hydroxylated α-cristobalite SiO2(101) (single silanols, 4.9 OH/nm²), band of the twist of CH2 bonded to C and Ru (mixed with the rock of CH2 bonded to C and Ru; 2 modes per cell) at the reacting site after the step O-H* + Ru(EtCp)(dmpd) → O-Ru(dmpd)* + EtCpH (dmpd = 2,4-dimethylpentadienyl), 1.6 nm² surface cell; rev-vdW-DF2 (remark: not checked against measurements; the product may have lower forms); infrared intensity (per cell, field normal to the surface): 2.6 km/mol